Calculated properties

[EAM (force field)] Au3Cu (I4/mmm, no. 139), +1.2% biaxial strain parallel to (100): lowest optical phonon at the zone centre (negative if imaginary) = 86.59 cm⁻¹
[PBEsol+D3(BJ)] Mg2Al2Se3Te2 (P-3m1): lowest optical phonon at the zone centre (negative if imaginary) = 36.28 cm⁻¹
[DFT-r2SCAN] Ta2V3 (Fmmm), at 4 GPa: lowest optical phonon at the zone centre (negative if imaginary) = 57.99 cm⁻¹
[DFT-HSE06] B20 PdAl: lowest optical phonon at the zone centre (negative if imaginary) = 126.7 cm⁻¹